DFT results

r²SCAN+rVV10 predicts that the (110) surface of PbZrF6 (Cmme) (15.6 Å film) has an E_surf of 0.54 J/m2.
GGA-PBEsol gives silver-site bismuth (Bi_Ag) in chalcopyrite silver indium ditelluride (substituted fraction x = 1/8) a calculated maximum gap around the Fermi energy of 0.242 eV and a calculated E_gap (HOMO-LUMO) of 0.000 eV. In experiments on undoped AgInTe2 (I-42d), the band gap is 0.93 eV.